Computed values

Pm-3m SmRh(110) on Pm-3m ScPd3(110) / r²SCAN+rVV10 / work of separation 3.27 J/m² / shortest distance across 2.72 Å / contact potential -1.11 eV
perovskite LaLuO3(001) on rhombohedral NaHF2(01-12) / r²SCAN+rVV10 with HSE06 band edges / valence offset (film less substrate) 4.85 eV / conduction offset (film less substrate) 1.99 eV
orthorhombic NiSi(001) on top of cubic YZn(100) / r²SCAN+rVV10 / work of separation 3.88 J/m² / shortest distance across 2.73 Å / contact potential 1.41 eV
interfacial Sn occupying the Ga site at the Au(001)/GaAs(001) contact, 1.56×10¹⁴ per cm² / HSE06 hybrid DFT (remark: a lone dopant may differ; an idealized interface; the same calculation in r2SCAN failed its lab check on Si and Ge) / electron barrier 0.68 eV / hole barrier 0.67 eV
orthorhombic Cu3Ge(100) on top of oP10-CrB4(001) / r²SCAN+rVV10 / work of separation 3.65 J/m² / shortest distance across 2.15 Å / contact potential 0.03 eV
VPt/β-Ga2O3(001) / r²SCAN with HSE06 band edges (remark: this method failed its lab check) / electron barrier -0.04 eV / hole barrier 4.23 eV
Bi/GaP(110) / r²SCAN with HSE06 band edges (remark: this method failed a lab check: a barrier's change between two contacts on one III–V crystal; this method failed a lab check: a barrier's change between two nitrides or other such compounds on Si or Ge) / electron barrier 1.39 eV / hole barrier 0.85 eV
cubic Fe4N(100) on top of cubic LaSe(100) / r²SCAN+rVV10 / work of separation 1.91 J/m² / shortest distance across 2.16 Å / contact potential 1.78 eV
fcc Pt(110) on top of orthorhombic La3TaO7(001) / r²SCAN+rVV10 / shortest distance across 2.04 Å / interface dipole 1.71 eV
VH2/4H-SiC(000-1) / r²SCAN with HSE06 band edges (remark: this method failed its lab check) / electron barrier 0.99 eV / hole barrier 2.15 eV
Pm-3m ScPt3(100) on Cmcm TiSi2(010) / r²SCAN+rVV10 / work of separation 4.39 J/m² / shortest distance across 2.44 Å / contact potential 1.58 eV
Ir(111) on HfO2(001) (baddeleyite structure) / r²SCAN+rVV10 (remark: this method failed a lab check: a work of adhesion's change between two substrates) / work of separation 1.48 J/m² / work of adhesion (at most twice the metal's surface energy) 1.48 J/m² / contact angle 119 degrees
Fm-3m Al(100) on P21/c ZrO2(111) / r²SCAN+rVV10 with HSE06 band edges (remark: this method failed a lab check: a barrier's change between two metals on one substrate) / electron barrier 0.76 eV / hole barrier 4.44 eV [experimental value: Al on ZrO2: Schottky barrier for electrons 1.6 eV (film, internal photoemission)]
Cu(111) on ThO2(111) (fluorite structure) / r²SCAN+rVV10 / spacing 2.17 Å
β-Ba2TiO4(10-1) with a cubic TiW(110) [bcc (110)] overlayer / r²SCAN+rVV10 with HSE06 band edges (remark: this method failed a lab check: a barrier's change between two metals on one substrate) / electron barrier 1.30 eV / hole barrier 4.46 eV
SrSi on 6H-SiC(0001) / r2SCAN meta-GGA / interface energy 1.85 J/m²